Sb substituting for Si at the (211) twin boundary in C11b MoSi₂ (substitutional at the most open Si site, one solute per 0.85 nm²) was studied in r²SCAN (remark: not checked against measurements), where its energy change on moving the solute from a substitutional site in bulk MoSi₂ to the segregation site equals -1.05 eV. Within rev-vdW-DF2, CCHCC(C)O* on Ir(211) is found to have a d_min(C–Ir), adsorbate C to surface Ir of 1.96 Å, a longest C-C bond length in the adsorbate of 1.51 Å, a d(C–H) in the adsorbate of 1.10 Å and a d(C–O) in the adsorbate of 1.22 Å. Within r2SCAN+rVV10//rev-vdW-DF2, H₂ on C₆H₆-precovered Mo(110) (1.1 C₆H₆/nm²) (cell cross-section 1.75 nm^2) (remark: the same calculation in rev-vdW-DF2 missed its lab check on clean surfaces) is found to have a ΔE_ads (negative for stable adsorption) of -0.48 eV. SiClN(C(CH3)(NCH3))(CH3) adsorbed on Sc/Si-terminated ScSi(010) (axes c < a < b) was studied in r2SCAN+rVV10//rev-vdW-DF2 (remark: the same calculation in rev-vdW-DF2 missed its lab check; the program warned about an electronic state; some starts fell apart, so it may be short-lived), where its formation energy against CH₄(g), NH₃(g), SiH₄(g), HCl(g) and H₂(g) equals 1.65 eV. the unimolecular decomposition of AlH₃(PH₃)(g) to AlH₂(PH₃)(g) and H(g) was studied in B2GP-PLYP-D3(BJ)//ωB97X-D3(BJ) (remark: not checked against measurements), where its dissociation energy at 0 K equals 3.52 eV. Within rev-vdW-DF2, CCNH adsorbed on the Ni/Si-terminated NiSi(111) surface (remark: this method missed its lab check) is found to have a formation energy referenced to gas-phase CH₄, NH₃ and H₂ of 2.94 eV. Within ωB97X-D3(BJ), gaseous AuBr2⁻ (singlet, anion of: gold dibromide) is found to have a charge on the Au atom from Hirshfeld population analysis (HPA) of -0.02 e and a per-atom Br Hirshfeld charge of -0.49 e. Within harmonic transition-state theory on r2SCAN+rVV10//rev-vdW-DF2, the reaction cyclo[C(CH2CH3)CH2CH2CH2CH2CH2]* → cyclo[C(CH2CH3)CH2CH2CH2CH2CH]* + H* on Ru(10-15) (remark: the same calculation in rev-vdW-DF2 missed its lab check on barriers) is found to have a decadic logarithm of the forward rate coefficient in s⁻¹ at 200 °C of 11.9, a decadic logarithm of the forward rate coefficient in s⁻¹ at 300 °C of 12.1, a decadic logarithm of the forward rate coefficient in s⁻¹ at 400 °C of 12.3 and a log10 of the reverse rate constant in s⁻¹ at 300 °C, per site at unit coverages of 3.6. Within r2SCAN+rVV10, the reaction Hf(NEtMe)4 → Hf(NEtMe)3* + NEtMe* (Hf(NEtMe)4 = tetrakis(ethylmethylamido)hafnium) on W(110), with half a layer of O in threefold hollows (2×1) (1.13 nm² cell) (remark: crowded by its periodic images) is found to have a d_TS(Hf–N) of the bond cleaved in the reaction of 2.65 Å and a TS imaginary frequency (lower bound) of 100 cm⁻¹. Within r2SCAN-D4//ωB97X-D3(BJ), the gas-phase dissociative electron attachment e⁻ + RuMeF3 → RuF3⁻ + CH3 (remark: not checked against measurements; a ground state's spin is unsure) is found to have a minimum energy thermochemically required for the reaction at 0 K of -0.53 eV. An O atom (bonded to 2 In and 1 Ga; 3.28 Å from the defect) at interstitial H (charge +1; as a hydroxyl; nearest metals Zn at 2.4 Å, In at 2.6 Å, In at 2.9 Å, In at 3.1 Å and Ga at 3.2 Å) in amorphous InGaZnO4 of low density (5.24 g/cm³) was studied in HSE06 on r2SCAN geometries (remark: such values missed their lab check; a learned potential made the glass), where its ¹⁷O quadrupolar coupling constant C_Q equals 5.69 MHz. N on Si's site near the interface of HfO2/SiO2 on Si0.75Ge0.25(001) strained to Si (2.7 Å beneath interface 1 in Si₀.₇₅Ge₀.₂₅, upper (001) Si₀.₇₅Ge₀.₂₅–SiO₂ interface) was studied in r²SCAN (remark: one site in one model; the same calculation in HSE06 missed its lab check), where its Fermi level position above the Si₀.₇₅Ge₀.₂₅ VBM where the stable charge state changes between 0 and -1 equals 0.33 eV.